First-principles data

We ran r²SCAN on Co3Ni2Y (P6/mmm, #191) and found that its net moment is 1.0 μB/atom.
When FeLa2LiO6 (R-3, #148) is calculated with HSE, the net moment is 0.0 μB/atom.
When pyrochlore Eu2Mo2O7 is calculated with r²SCAN, the net moment is 1.5 μB/atom.
We ran r²SCAN on Co8Fe4Ga3Ge (R-3m, #166) and found that its net moment is 1.3 μB/atom.
When S3SiY4 (I4/mmm, #139) is calculated with r²SCAN, the net moment is 0.0 μB/atom.
We ran r²SCAN+rVV10 on AgZnGaS3 (Cm) and found that its net moment is 0.0 μB/atom.
When ScZnAl (P63/mmc) is calculated with r²SCAN (remark: the magnetic order is undecided), the net moment is 0.1 μB/atom.
When GeO6Rb2Te (Imma, #74) is calculated with r²SCAN, the net moment is 0.0 μB/atom.
When SSc4Se3 (Cmmm, #65) is calculated with r²SCAN, the net moment is 0.0 μB/atom.
We ran r²SCAN on NbAuAl2 (P4/mmm) and found that its net moment is 0.0 μB/atom.
We ran r²SCAN+rVV10 on Al4CdSSb4 (R3m, #160) and found that its net moment is 0.0 μB/atom.
When GaMg2N4Sb (Pmn2_1, #31) is calculated with r²SCAN, the net moment is 0.0 μB/atom.
We ran r²SCAN on AlInSr (C2/m, #12) and found that its net moment is 0.0 μB/atom.
When K2P2S6 (Immm, #71) is calculated with r²SCAN+rVV10, the net moment is 0.0 μB/atom.
We ran r²SCAN on Ag4CdGe2S7 (Cc) and found that its net moment is 0.0 μB/atom.
We ran r²SCAN on CdPd15Th4 (P4/mmm, #123) and found that its net moment is 0.0 μB/atom.
We ran r²SCAN on AlCoFe6 (P4/mmm, #123) and found that its net moment is 2.2 μB/atom.
When BaSrMo2O6 (Fm-3m) is calculated with r²SCAN, the net moment is 0.0 μB/atom.
When Ir2Pt4Si5 (P2_1/m, #11) is calculated with r²SCAN, the net moment is 0.0 μB/atom.
When CLaMo2Si2 (P4/mmm, #123) is calculated with r²SCAN, the net moment is 0.0 μB/atom.
We ran r²SCAN+U+rVV10 on CuMn2O6 (P-31m, #162) and found that its net moment is 0.3 μB/atom.
We ran r²SCAN+rVV10 on CsCl-type TbTl (remark: 4f moments left out) and found that its net moment is 0.0 μB/atom.
We ran r²SCAN on A15 Mo3Sn and found that its net moment is 0.0 μB/atom.
When AuBaNSr (R3m, #160) is calculated with r²SCAN, the net moment is 0.0 μB/atom.